According to r²SCAN, Mo/Si-terminated A15 Mo3Si(100) under a thin melt-quenched SiO2 layer (38 atoms/nm² layer, averaged over 2 samples, 95 Å² surface cell) (remark: a learned potential made the layer) has an average Mo-O bonding distance, added atoms to substrate atoms of 2.19 Å, an average Mo-Si bonding distance, added atoms to substrate atoms of 3.06 Å and an average Si-O bonding distance, added atoms to substrate atoms of 1.77 Å.